Computed values

- Y3Ir2Ga9 in Immm: r2SCAN meta-GGA ⟨ε2^inter⟩ (800–2500 nm) 28
- ZrTa₂N₄ in Cmcm, #63: r2SCAN meta-GGA ⟨ε2^inter⟩ (800–2500 nm) 17
- LaPt2Al in Pnma: r2SCAN meta-GGA ⟨ε2^inter⟩ (800–2500 nm) 34
- NiPt₂Cu in R-3m, #166: r2SCAN meta-GGA ⟨ε2^inter⟩ (800–2500 nm) 42
- Pt₁₂Ga₃Si in P4/mmm, #123: r2SCAN meta-GGA ⟨ε2^inter⟩ (800–2500 nm) 22
- BaLaIn in P4/nmm, #129: r2SCAN meta-GGA ⟨ε2^inter⟩ (800–2500 nm) 25
- V₂Au₃ in P4/nmm, #129: r2SCAN meta-GGA ⟨ε2^inter⟩ (800–2500 nm) 28
- Sr₂Pt₂Si in C2/c, #15: r2SCAN meta-GGA ⟨ε2^inter⟩ (800–2500 nm) 23